HSE06 predicts that SiSeS(010) in Ima2, orthorhombic (terminated by Se over S, from the bulk band edges) has an IP of 6.53 eV. r2SCAN+rVV10 predicts that KZnAs(11-24) in P6_3/mmc, hexagonal (terminated by KZnAs over KZnAs, from the bulk band edges) has an IP of 3.56 eV. HSE06 predicts that C10H12Br4N2Pb(010) in C2/m, monoclinic (terminated by half a layer of Br over 4 H, from the bulk band edges) has an IP of 6.57 eV. HSE06 gives NaNb6O15F(010) in Amm2, orthorhombic (terminated by Nb2O3 over O, from the bulk band edges) an IP of 8.74 eV. r2SCAN predicts that CaIn2HfO6(10-14) in R3, rhombohedral (terminated by O over O and O, from the bulk band edges) has an IP of 7.32 eV. HSE06 gives the (001) surface of Zn3In2O6 in P21/m (ending in 3 O over 3 Zn, from the bulk band edges) an IP of 7.24 eV. r2SCAN predicts that CaMg2N2(10-11) in P-3m1, trigonal (terminated by Mg over N, from the bulk band edges) has an IP of 3.20 eV. HSE06 predicts that Ba2InSbSe5(010) in Cmc2_1, orthorhombic (terminated by Se over Se, from the bulk band edges) has an IP of 5.77 eV.